Simulation summary

When La₃Mg₉Ag₂ in Immm is calculated with r2SCAN, the CIELAB lightness L* is 86, the redness (a*) is -3, the CIE b* is 8 and the chroma C* is 9.

When La₃Pt₅Zn₆ in Pmmn is calculated with r2SCAN, the Drude plasma energy ħΩ_p is 3.40 eV, the square root of the mean-square Fermi velocity is 4.01 ×10⁵ m/s, the resistivity–mean free path product (ρλ) is 18.7 ×10⁻¹⁶ Ω m², the lowest plasma frequency ωp is 2.08 eV, the max. plasma freq. is 4.56 eV and the product of resistivity and electron mean free path along the most favourable axis is 10.7 ×10⁻¹⁶ Ω m².

When TiWCr in I4mm is calculated with r2SCAN, the ε2^inter(0.5 eV) is 41, the ε2^inter(0.75 eV) is 33, the ε2^inter(1 eV) is 26, the ε2^inter(1.25 eV) is 25, the ε2^inter(1.5 eV) is 35 and the ε2^inter(2 eV) is 31.

We ran r2SCAN on AgAl₄ in I4/m and found that its atomic volume is 16 Å3/atom.

When PdRhF₆ in P2₁/c is calculated with r2SCAN, the atomic volume is 13 Å3/atom.

We ran r2SCAN on Mg5Ge2Bi2 in Cmce and found that its Bader volume averaged over Mg sites is 7.4 Å3, its Bader volume averaged over Ge sites is 38.1 Å3 and its Bader volume averaged over Bi sites is 46.2 Å3.

We ran r2SCAN on La8Ag2In in C2/m and found that its atomic volume is 33 Å3/atom.

When LaSc₅Rh₄ in P4/mmm is calculated with r2SCAN, the intensity reflection coefficient at 450 nm is 41 %, the intensity reflection coefficient at 550 nm is 54 %, the intensity reflection coefficient at 633 nm is 56 % and the intensity reflection coefficient at 650 nm is 57 %.

We ran r2SCAN on CaScCu2Si2 in P-3m1 and found that its absorption cross section per unit volume of a small sphere in water from 400 to 700 nm is 18 μm²/μm³ and its absorption cross section per unit volume of a small sphere in water from 700 to 1350 nm is 6.0 μm²/μm³.

When SrCu₂Ga₃ in Cmcm is calculated with r2SCAN (remark: metallic, and in good metals electrons carry most of the heat), the B/G is 1.59, the longitudinal sound velocity is 4.70 km s⁻¹, the shear wave velocity is 2.75 km s⁻¹, the average sound speed v_avg is 3.05 km s⁻¹, the ΘD is 347 K and the κph,min is 0.83 W/(m K).

When AuAsSe4 in P-1 is calculated with r²SCAN+rVV10, the energy above the convex hull is 112 meV atom⁻¹, the cohesive energy (E_coh) is 2.92 eV atom⁻¹, the crystal density is 5.60 g/cm³ and the energy of formation including the spin-orbit interaction is 0.021 eV atom⁻¹.

We ran r2SCAN on ScZrFeCo in F-43m and found that its shear modulus of elasticity is 66.4 GPa, its Young's modulus is 167 GPa, its transverse contraction ratio is 0.25, its crystal density is 6.58 g/cm³, its bulk modulus is 113 GPa and its AU is 0.25.

When CaMnF₆ in R-3 is calculated with r²SCAN+U, the band-gap shift per unit pressure is -1.5 meV/GPa, the computed band gap volume deformation potential is 0.02 eV, the computed volume deformation potential of the minimum direct band gap is 0.02 eV, the relative change in magnetic moment per unit volumetric strain, (dM/M)/(dV/V) is 0.00 and the bulk modulus is 13.1 GPa.

We ran r2SCAN on HfZr₂Cu₃Al₃ in Amm2 and found that its Fermi-level DOS including spin-orbit effects is 0.31 per eV per atom and its cohesive energy including spin-orbit coupling is 4.87 eV atom⁻¹.

We ran r2SCAN on Y₃Ir₄P₄ in Immm and found that its orbital-resolved DOS at EF for Y 4d (eV⁻¹ per Y atom) is 0.37, its orbital-resolved DOS at EF for Ir 5d (eV⁻¹ per Ir atom) is 0.24 and its orbital-resolved DOS at EF for P 3p (eV⁻¹ per P atom) is 0.13.

We ran HSE06 on Cs2AgNdI6 in P-3m1 (remark: 4f levels left out) and found that its computed minimum direct energy gap is 3.32 eV, its computed band gap including spin-orbit coupling is 3.13 eV and its computed SOC-corrected minimum direct gap is 3.18 eV.

We ran r2SCAN on Ti5Si in P-62m and found that its atomic volume is 16 Å3/atom.

We ran GW (G₀W₀@r²SCAN) on rhombohedral ferric fluoride in R-3c and found that its computed band gap is 5.5 eV.

When Sr₂Ca₂Ga₃ in C2/m is calculated with r2SCAN, the ε2^inter(3 eV) is 5.7 and the ε2^inter(5 eV) is 3.4.

When Zr₄Ru₇Ge₆ in Im-3m is calculated with r2SCAN, the reflectance dip wavelength is 460 nm and the reflectance at the local minimum of the reflection spectrum is 50 %.

When Ba₂Zn₃Ga in Cm is calculated with r2SCAN, the intensity reflection coefficient at 450 nm is 50 %, the intensity reflection coefficient at 550 nm is 51 %, the intensity reflection coefficient at 633 nm is 54 % and the intensity reflection coefficient at 650 nm is 54 %.

We ran r²SCAN+U on K₃NpO₂F₅ in I4₁/amd and found that its Bader volume averaged over K sites is 19.9 Å3, its Bader volume averaged over Np sites is 13.6 Å3, its Bader volume averaged over O sites is 18.9 Å3 and its Bader volume averaged over F sites is 15.6 Å3.

When CsLiGd₂O₄ in Cmcm is calculated with r2SCAN, the net spin moment is 0.0 Bohr magnetons per atom.

When LaAgZnIn in F-43m is calculated with r2SCAN, the per-atom electron population of the occupied Zn(3d) states is 9.9, the occupied Zn 3d band centre relative to EF is -7.65 eV, the per-atom electron population of the occupied In(5s) states is 1.3, the occupied In 5s band centre relative to EF is -5.85 eV, the per-atom electron population of the occupied In(5p) states is 2.6 and the occupied In 5p band centre relative to EF is -2.39 eV.